First-principles data

Au on Ga's site in zinc-blende GaAs (space group F-43m) (charge 0, spin 1, about C3v symmetry, nucleus: As with 3 Ga at 2.43 to 2.46 Å and 1 Au at 2.53 Å, 2.53 Å from the atom with the most spin, mean of 3 alike) was studied in hybrid DFT (HSE06) (remark: the ground state is unsure; sensitive to the k-mesh; the isotropic part lacks core polarization; in a test radical the isotropic part was over 25% off the all-electron value), where its isotropic ⁷⁵As hyperfine coupling a equals 64.0 MHz and its axial ⁷⁵As hyperfine coupling b (A∥ = a + 2b) equals 44.1 MHz.